With RPBE on rescaled r2SCAN geometries, we obtain for an unsupported (0001) film with a thickness of 4.93 nm, made of MoP in P6̄m2, hexagonal (31 atomic layers, both faces Mo-terminated, 300 K, current along [1-100]) (remark: not checked against measurements) a width-normalised ballistic conductance for a chemical potential shift of -0.2 eV of 37.5 G₀/nm, a width-normalised ballistic conductance for a chemical potential shift of -0.1 eV of 37.9 G₀/nm, a width-normalised ballistic conductance for a chemical potential shift of +0.1 eV of 35.7 G₀/nm and a width-normalised ballistic conductance for a chemical potential shift of +0.2 eV of 35.1 G₀/nm. Calculations on the reaction Al(CH3CH(CH2)CH3)I* → Al(CH3CH(CH2)CH3)* + I* on Al/Sc-terminated Al3Sc(111) with harmonic transition-state theory on RPBE//rev-vdW-DF2 yield a lg(k_fwd/s⁻¹) at 200 °C of 11.5, a lg(k_fwd/s⁻¹) at 300 °C of 11.7, a lg(k_fwd/s⁻¹) at 400 °C of 11.8 and a log10 of the reverse rate constant in s⁻¹ at 300 °C, per site at unit coverages of 10.6. With PBE0-D3(BJ) on r2SCAN+rVV10 geometries, we obtain for the reaction Si-H + HBr → Si-Br + H2 of one molecule with one Si-H bond in amorphous hydrogenated silicon carbonitride (a-SiCN:H) containing 39 at.% hydrogen (Si₃₆N₂₂C₂₈H₅₄ model) (at one 1.5 Å bond picked for a low transition state, with the attacked Si bonded to 1 H, 2 N and 1 C, and the leaving H to 1 Si) (remark: the same calculation in r2SCAN+rVV10 missed its lab check on reaction energies; the glass is a bond-switching model) a final-state energy relative to the free reactant molecule and pristine glass (by-product in the gas phase, negative if exoergic) of -1.10 eV. With r2SCAN with HSE06 band edges, we obtain for a Na-for-Zr substitution (NaZr) in ordered Hf₀.₅Zr₀.₅O₂ in Cmmm, orthorhombic (in the growth that favours it most, with chemical potentials relative to the elements of -2.29 eV for Na and -9.04 eV for Zr) (remark: the host itself is unstable; the chemical potentials are unsure; not checked against measurements) a ΔEf(q = -1) with the Fermi energy at the VBM of 6.80 eV, a ΔEf(q = -3) with the Fermi energy at the VBM of 8.35 eV and a defect formation energy E^f for a mid-gap Fermi level of 0.41 eV. With HSE06-D3(BJ)//r2SCAN+rVV10, we obtain for the reaction La* + F* + SiI4(g) → LaI* + SiFI3(g) at a top La atom (originally bonded to 9 F) on LaF₃ (0001) (1.33 nm² cell) (remark: not checked against measurements) a ΔE_rxn for the ligand-uptake step of -0.80 eV. Calculations on the reaction Ru(C6H6)(chd) → C12H13Ru* + H* (by C-H scission; Ru(C6H6)(chd) = (benzene)(1,3-cyclohexadiene)ruthenium) at a full inhibitor layer of acetylacetone (enol) (bound by Hacac → C5H7O2* + ½ H2; 2.5 per nm²), less one molecule per cell, on bare Ru(0001) (1.57 nm² cell, gas at 10 Pa) with transition-state theory on rev-vdW-DF2//r2SCAN+rVV10 (remark: not checked against measurements; a spectator ligand has slipped on or left its metal; its electronic state is in doubt; with estimated vibrations) yield a log10 of the rate constant of the reverse reaction in s⁻¹ at 250 °C of 7.9. Calculations on oxygen-doped wurtzite AlN (6.25% of the anion sites) with 2.08% compensating cation vacancies ((0001) film at +3% biaxial strain, Al47N45O3 cell) with r2SCAN+rVV10 (remark: the same calculation in HSE06 missed its lab check) yield a calculated bandgap (counting any defect levels) of 3.58 eV. Calculations on CH₂CC(ads) → CHCC(ads) + H(ads) on RhAl(110) with mixed Al/Rh termination with harmonic transition-state theory on optB88-vdW//rev-vdW-DF2 (remark: the same calculation in rev-vdW-DF2 missed its lab check on barriers) yield a lg(k_fwd/s⁻¹) at 200 °C of 2.2, a lg(k_fwd/s⁻¹) at 300 °C of 4.1, a lg(k_fwd/s⁻¹) at 400 °C of 5.4 and a log10 of the reverse rate constant in s⁻¹ at 300 °C, per site at unit coverages of 6.4.